## clean (0001) surface of ruthenium, reaction RuO4 → RuO3* + O* at a full inhibitor layer of N,N-dimethylaniline (bound by PhNMe2 → C8H10N* + ½ H2; 1.9 per nm²), A = 1.57 nm², P = 10 Pa
transition-state theory on optB88-vdW//r²SCAN+rVV10 results
remark: not checked against measurements; from a constrained structure, not a true saddle; its electronic state is in doubt; other bonds change too; the inhibitors move aside, over an unknown barrier; with estimated vibrations
log10 of the net rate per site in s⁻¹, ignoring competing reactions (150 °C): 4.3
log10 of the net rate per site in s⁻¹, ignoring competing reactions (250 °C): 4.3
log10 of the net rate per site in s⁻¹, ignoring competing reactions (350 °C): 4.2